First-principles data

Ga$_4$HgSb$_4$Te (R3m), La on the Hg site (LaHg), defect formation energy minimized over growth conditions | r2SCAN+rVV10 with HSE06 band edges | formation energy ΔE$_f$ with the Fermi level at the center of the bandgap 1.84 eV
AlSr$_3$Sb$_3$ (Cmce), Er on the Sr site (ErSr), 8f position, fractional coordinates 0, 0.19, 0.15, synthesis conditions most favouring the defect | r2SCAN+rVV10 with HSE06 band edges | formation energy ΔE$_f$ with the Fermi level at the center of the bandgap 0.71 eV
Cu$_2$SiS$_3$ (Cmc2$_1$), S interstitial ($\mathrm{S_{i}}$), defect formation energy minimized over growth conditions | r2SCAN with HSE06 band edges (remark: further charges may be stable) | formation energy ΔE$_f$ with the Fermi level at the center of the bandgap 2.97 eV
ordered ZnSe$_{0.5}$S$_{0.5}$ (P$\bar{4}$m2), Al on the Zn site (AlZn), defect formation energy minimized over growth conditions | r2SCAN with HSE06 band edges | formation energy ΔE$_f$ with the Fermi level at the center of the bandgap -0.20 eV
MgCa$_5$Te$_6$ (C2/m), Mg on the Ca site (MgCa), 4h position, fractional coordinates 0, 0.17, 0.5, optimal growth conditions for forming this defect | r2SCAN+rVV10 with HSE06 band edges | formation energy ΔE$_f$ with the Fermi level at the center of the bandgap 0.15 eV
Pd(IO3)2 (Pbca), Pd vacancy, in equilibrium with the phases into which the crystal would decompose | r2SCAN+rVV10 with HSE06 band edges | formation energy ΔE$_f$ with the Fermi level at the center of the bandgap 1.29 eV
ZrCuNaS$_3$ (Cmcm), Cu on the Zr site (CuZr), defect formation energy minimized over growth conditions | r2SCAN with HSE06 band edges (remark: further charges may be stable) | formation energy ΔE$_f$ with the Fermi level at the center of the bandgap 1.26 eV
Mg5SeS4 (I4/mmm), Cl on S's site, site 4e at 0 0 0.1, in the growth that favours it most | r2SCAN with HSE06 band edges | formation energy ΔE$_f$ with the Fermi level at the center of the bandgap -0.64 eV
chalcopyrite CuInS2 (I-42d), Mg on Cu's site, in the growth that favours it most | r2SCAN with HSE06 band edges | formation energy ΔE$_f$ with the Fermi level at the center of the bandgap 0.07 eV
calcium titanate-type Al$_2$MgO$_4$, Li on the Mg site (LiMg), defect formation energy minimized over growth conditions | r2SCAN with HSE06 band edges (remark: further charges may be stable) | formation energy ΔE$_f$ with the Fermi level at the center of the bandgap -0.40 eV
anatase TiO$_2$, Ca on the Ti site (CaTi), defect formation energy minimized over growth conditions | r2SCAN with HSE06 band edges (remark: further charges may be stable) | formation energy ΔE$_f$ with the Fermi level at the center of the bandgap 3.21 eV
SnCu$_2$S$_3$ (Cc), F on the S site (FS), lattice site 4a (0.37 0.09 0.12), growth environment most favourable for its incorporation | r2SCAN with HSE06 band edges (remark: further charges may be stable) | formation energy ΔE$_f$ with the Fermi level at the center of the bandgap 1.41 eV
ordered Hg$_{0.5}$Cd$_{0.5}$Te (P$\bar{4}$m2), Li on the Hg site (LiHg), defect formation energy minimized over growth conditions | r2SCAN+rVV10 with HSE06 band edges | formation energy ΔE$_f$ with the Fermi level at the center of the bandgap 0.30 eV
BeP2 (C2/c), Se on P's site, site 8f at 0.17 0.06 0.92, in the growth that favours it most | r2SCAN with HSE06 band edges | formation energy ΔE$_f$ with the Fermi level at the center of the bandgap 1.54 eV
GeSeS (P2$_1$/c), missing Se atom (VSe), defect formation energy minimized over growth conditions | r2SCAN+rVV10 with HSE06 band edges | formation energy ΔE$_f$ with the Fermi level at the center of the bandgap 1.48 eV
GaInZnO$_4$ (R3m), Ta on the In site (TaIn), defect formation energy minimized over growth conditions | r2SCAN with HSE06 band edges (remark: further charges may be stable) | formation energy ΔE$_f$ with the Fermi level at the center of the bandgap -1.40 eV